Simulation summary

Formula & Space group & System & Method & Remark & Result \\
\hline
VNi2Ge & P21/m & (010) surface, 5.7 Å film & r2SCAN meta-GGA & - & mean nearest-neighbour (NN) spacing 2.384 Å; slab thickness between the outermost nuclei 4.212 Å; minimum interatomic distance 2.306 Å \\
Cd$_{2}$HgTe$_{3}$ & Pmn2$_{1}$ & (100)-oriented surface, thickness t = 9.2 Å & r2SCAN meta-GGA & - & ionization energy 5.4 eV \\
Ta$_{6}$V$_{7}$ & R$\bar{3}$m & (10$\bar{1}$1)-oriented surface, thickness t = 8.5 Å & r2SCAN meta-GGA & - & surface energy per unit area 2.9 J/m^2 \\
α-cristobalite beryllium difluoride & P4$_{1}$2$_{1}$2 & (001)-oriented surface, thickness t = 9.9 Å & DFT (PBEsol) & - & ionization energy 9.4 eV \\
Sr$_{2}$IrN$_{2}$ & I4/mmm & (001)-oriented surface, thickness t = 18.6 Å & HSE06 hybrid DFT & - & calculated electronic band gap 0.0 eV \\
L21 ErCu2In & - & - & HSE06 hybrid DFT & - & net magnetization 0.8 μ_B/atom \\
RbO4Br & Pnma & (100) surface, 14.1 Å film & PBEsol+D3(BJ) & - & electron affinity (EA) 3.3 eV \\
ZrAgAl & I4mm & - & r2SCAN meta-GGA & - & cell length a 3.061 Å; lattice parameter c 11.65 Å; mass density 6.878 g/cm³; mean nearest-neighbour (NN) spacing 2.792 Å; minimum interatomic distance 2.732 Å \\
Ca$_{2}$CuFeO$_{3}$S & - & (100) film, approx. thickness 8 Å, Al instead of the outermost Fe & DFT (PBEsol) & - & mean nearest-neighbour (NN) spacing 2.054 Å; thickness between the outermost atoms 6.229 Å; nearest-neighbor distance between a substituted site and the rest of the film 1.748 Å \\
tungsten digermanide (WGe$_{2}$) & Pnma & (001)-oriented surface, thickness t = 12.8 Å & DFT (PBEsol) & - & mean density of states in a window of roughly ±0.2 eV centred on E$_{F}$ 0.355 states/eV per atom \\
Fe13Co3 & P4/mmm & neutral Co vacancy (site 1 of 3), 32-atom cell & r2SCAN meta-GGA & - & mean density of states in a window of roughly ±0.4 eV centred on E$_{F}$ 0.604 states/eV per atom; spin polarisation near the Fermi level -53.77 %; net μ$_{spin}$ per cell 78.15 Bohr magnetons; maximum atom-resolved spin moment 2.922 Bohr magnetons \\
Ti$_{6}$Ga$_{2}$C & P4/mmm & Ta incorporated on the Ti sublattice (TaTi) (12-fold site), sublattice concentration 1/24 & PBEsol+DMFT & - & maximum long-time d-shell magnetic moment in the paramagnetic phase 0.332 Bohr magnetons; max. instantaneous d moment 1.677 Bohr magnetons \\
Zr$_{4}$PN$_{2}$ & Cmcm & neutral He interstitial ($\mathrm{He_{i}}$), 28-atom supercell, referenced to the pure elements & r2SCAN meta-GGA & - & energy of formation 2.9 eV \\
Ca2ZnGa3Al4 & P-4m2 & Cu substituting for Ga (4-fold site), 1 in 12 & r2SCAN meta-GGA & - & cell length a 4.211 Å; lattice parameter c 11.01 Å; average distance from the dopant site to its 4 nearest neighbors 2.455 Å; change in average atomic volume -1.089 % \\
YScSb$_{2}$ & - & (001) film, approximately 8 Å thick, {110} in cubic notation & r2SCAN meta-GGA & - & workfunction 4.0 eV \\
TaMo$_{10}$ & C2/m & (110)-oriented surface, thickness t = 8.3 Å & r2SCAN+SOC & doubtful: it includes the strain energy of another functional's geometry & surface energy per unit area 3.3 J/m^2 \\